InGaBi2 (space group R-3m), (11-20) surface, 6.4 Å film by PW91 (remark: doubtful) => density of states within about 0.2 eV of the Fermi level 0.551 states/eV per atom